First-principles data

## trigonal Hf₂Sn₂S₃Se₅ (space group P3m1, No. 156), neutral point defect v_Hf (next to 6 Se), supercell size: 36 atoms
r2SCAN+D3(BJ) results
remark: doubtful: the moment doesn't fit the electron count, so bands are partly filled on this k-mesh
M_tot per cell: 2.256 Bohr magnetons
largest on-site spin moment: 0.301 Bohr magnetons

## monoclinic La₆As₂SbBiP₂ (space group C2/m, No. 12)
r²SCAN results
ρ: 6.089 g/cm3
mean nearest-neighbour distance: 3.052 angstrom
length of lattice vector a: 19.35 angstrom
length of lattice vector b: 4.463 angstrom
length of lattice vector c: 8.928 angstrom
lattice angle β of the conventional cell: 103.3 °

## monoclinic Sr₅N₂Se₂ (space group C2/m, No. 12)
r²SCAN results
average distance from Se to its 7 nearest neighbors: 3.163 angstrom

## trigonal PdNiCuIn₂ (space group P3m1, No. 156), (11-20) slab, t_film = 6.4 Å
HSE06 results
N(E) within ~0.2 eV of EF: 0.432 states/eV per atom

## Y4SeS3Te2 (space group C2)
r²SCAN results
effective mass of electrons: 0.42 mₑ

## rhombohedral Rb₂LiVCl₆ (space group R-3m, No. 166), point defect Cs_Rb (site 1 of 2), 1/8 substitution
r²SCAN results
N(E) within ~0.4 eV of EF: 0.200 states/eV per atom
spin polarization P close to the Fermi level: 100 %
M_tot per cell: 8 Bohr magnetons
largest on-site spin moment: 1.845 Bohr magnetons

## VNb4O12 (space group P1)
MS-B86bl results
theoretical gap between the highest occupied and lowest unoccupied levels: 1.083 eV

## monoclinic Pt₂STe₃ (space group C2/m, No. 12), two-dimensional crystal, 1-layer slab
r2SCAN+D3(BJ) results
mean nearest-neighbour distance: 2.546 angstrom
vertical distance between the top and bottom atoms: 3.531 angstrom
length of lattice vector a: 3.851 angstrom
length of lattice vector b: 13.23 angstrom

## tetragonal Ti₆CoCu (space group I4/mmm, No. 139), (100) slab, t_film = 4.2 Å
r²SCAN results
N(E) within ~0.2 eV of EF: 1.127 states/eV per atom

## monoclinic Ti₃SiO₈ (space group Pm, No. 6), neutral point defect v_O (site 5 of 8), supercell size: 24 atoms
HSE06 results
theoretical max. energy gap near EF: 2.758 eV
theoretical gap between the highest occupied and lowest unoccupied levels: 1.532 eV

## monoclinic SnGe₃Si (space group Cm, No. 8), point defect P_Ge (site 1 of 6), 1/18 substitution
r²SCAN results
length of lattice vector a: 13.54 angstrom
length of lattice vector b: 4.140 angstrom
length of lattice vector c: 10.01 angstrom
average distance from the dopant site to its 4 nearest neighbors: 2.504 angstrom
ΔV/V (per-atom volumes): -0.103 %

## tetragonal ScHfP₂ (space group I4₁/amd, No. 141)
HSE06 results
N(E) within ~0.4 eV of EF: 0.267 states/eV per atom